Computed values

| crystal | symmetry | theory | net moment [μB per atom] |
|---|---|---|---|
| Ti4Ac4O11 | Pm | r²SCAN+U | 0.00 |